Computed values

CuSnO3 (copper metastannate) (P6_3/mmc, hexagonal) | r2SCAN+U | density: 6.78 g/cm3 | total density of states (TDOS) at E_F: 0.082 per eV per atom
InNbO3 (Pca2_1, orthorhombic) | the learned potential PET-MAD, at its own relaxed structure and not DFT's | volume after relaxation with a machine learning potential: 15.01 Å^3/atom | formation energy ΔE_f with structures relaxed and evaluated by a machine-learned interatomic potential: -2.330 eV atom⁻¹ | ML-potential decomposition energy (negative if stable, all structures relaxed with the same potential): 22 meV atom⁻¹
ZnPtS2 (P4_2/mmc, tetragonal) | r2SCAN+rVV10 | net spin moment: 0.00 μ_B/atom
In2Se3 (Cm) | r2SCAN+rVV10 | energy release (−ΔE) on reactive uptake of O2: 4.13 eV per molecule | O2 uptake by weight in the first reaction step: 10.3 %
Cu2MnSnO4 (C2/m) | r2SCAN+U | density: 5.78 g/cm3
CuNi3O6 (Cmmm) | DFT (r2SCAN) | net spin moment: 0.10 μ_B/atom
Ra3SrSi2O8 (P-3m1, trigonal) | DFT (r2SCAN) | rigidity modulus: 43 GPa | elastic modulus (E): 110 GPa
wurtzite mercury(II) selenide(10-10) surface | DFT (r2SCAN) | surface formation energy: 0.16 J m⁻²
BeSnP2 (I-42d, tetragonal) | DFT (r2SCAN) | net spin moment: 0.00 μ_B/atom
BeAl2VO6 (P21/c) | r2SCAN+U (remark: the magnetic order is undecided) | largest local moment: 0.78 Bohr magnetons | magnetic polarization J: 0.00 T | energy of the lowest non-ferromagnetic order relative to the ferromagnetic state: 0.0 meV per magnetic atom
ZrTi2Fe2Rh3Sn3 (P3m1) | r2SCAN+DMFT at 600 K with a fixed double counting, paramagnetic | DMFT spectral gap in the paramagnetic state: 0.0 eV | largest unscreened (instantaneous) local moment along one axis within DMFT: 1.90 Bohr magnetons | max. long-lived local moment m_z (DMFT, PM phase): 1.05 Bohr magnetons
Ca(BrO3)2 (P-3, trigonal) | DFT (r2SCAN) | formation energy per atom: -0.68 eV atom⁻¹; vs expt.: Ca(BrO3)2 (phase not stated): formation enthalpy -685.8 kJ/mol (298.15 K)
TiGe2N4 (Pnma, orthorhombic) | DFT (r2SCAN) | density: 4.85 g/cm3 | decomposition energy ΔE_d (compound minus competing phases): 52 meV atom⁻¹ | atomization energy per atom: 5.14 eV atom⁻¹
AgSbSe (P2_1/c, monoclinic) | r2SCAN+rVV10 | formation energy per atom: -0.09 eV atom⁻¹
ZrVO3 (R3c, rhombohedral) | r2SCAN+U | calculated direct band gap: 2.17 eV
PbFe4O7 (C2/c, monoclinic) | hybrid DFT (HSE06) | largest local moment: 3.73 Bohr magnetons | magnetic polarization J: 0.00 T | energy of the lowest non-ferromagnetic order relative to the ferromagnetic state: -278 meV per magnetic atom
Fe3Co4Al (P4/mmm, tetragonal) | DFT (r2SCAN) | formation energy per atom: -0.31 eV atom⁻¹
BiNbSb2Te6 (P1, triclinic) | r2SCAN+rVV10 | net spin moment: 0.01 μ_B/atom
WFe (Cmmm) | DFT (r2SCAN) | bulk modulus K: 237 GPa
SrPtAs2O5 (Cm, monoclinic) | DFT (r2SCAN) | formation energy per atom: -1.68 eV atom⁻¹
V2P (divanadium phosphide) (Amm2, orthorhombic), (010) face | DFT (r2SCAN) | surface formation energy: 2.28 J m⁻²
Ga4SnO8 (C2/m, monoclinic), no spin | r2SCAN+rVV10 | density: 5.86 g/cm3 | atomization energy per atom: 5.04 eV atom⁻¹
Ru3O8 (P21/c) | PBEsol+DMFT at 600 K, paramagnetic | mass renormalisation factor within DMFT: 1.24 | DMFT Sommerfeld coefficient per mole of formula units: 11.9 mJ/(mol K²) | largest unscreened (instantaneous) local moment along one axis within DMFT: 1.70 Bohr magnetons | max. long-lived local moment m_z (DMFT, PM phase): 0.27 Bohr magnetons | DMFT spectral gap in the paramagnetic state: 0.0 eV
AuRhGe2S6 (R-3m) | r2SCAN+rVV10 | formation energy per atom: -0.23 eV atom⁻¹
V4CrRh (Pmma) | DFT (r2SCAN) | largest local moment: 2.53 Bohr magnetons | magnetic polarization J: 0.00 T | abs(P(E_F)): 0.00 %
Ba2TeF2 (I4/mmm, tetragonal) | hybrid DFT (HSE06) | calculated energy gap: 3.20 eV
CaAlSn5 (P-3m1, trigonal) | DFT (r2SCAN) | atomic volume: 31.3 Å^3/atom
Be15Al4O21 (Cm, monoclinic), gap: HSE06, wavelength: 150, thickness: 500 | r2SCAN with independent particles and HSE06's gap, where absorption reaches 1 per μm | absorption onset (α = 1 μm⁻¹): 8.90 eV
NiSi3 (Cmcm), no spin | DFT (r2SCAN) | formation energy per atom: -0.17 eV atom⁻¹
MgPo (Fm-3m) | r2SCAN+rVV10 | rigidity modulus: 30 GPa | elastic modulus (E): 73 GPa
MgTi3O4 (P-1) | r2SCAN+U | formation energy per atom: -2.70 eV atom⁻¹
Fe2Pt (I4/mmm, tetragonal) | DFT (r2SCAN) | atomic volume: 13.2 Å^3/atom